Simulation summary

At the r²SCAN on HSE06 geometries level, Y on the In site in c-In2O3 (charge +1, spin 1/2, on the In site with 6 O at a mean 2.19 Å, about C2 symmetry) shows a net spin on all the In atoms of -0.03 electrons, a net spin on all the O atoms of 1.03 electrons and a net spin on all the Y atoms of 0.00 electrons.